crystal  symmetry  case  functional  V/N [A^3/atom]
trigonal ScIn2N3  P3m1, #156  -1% isotropic strain within the (0001) plane  DFT-PBEsol  14.9
Ti3GaN4  Pm-3m  -  DFT-r2SCAN  9.6
hexagonal MgZnO2  P-6m2, #187  P = 1.5 GPa  rigid-ion Morse (force field)  10.9
rhombohedral CaPt5Bi6  R32, #155  -  DFT-HSE06  24.8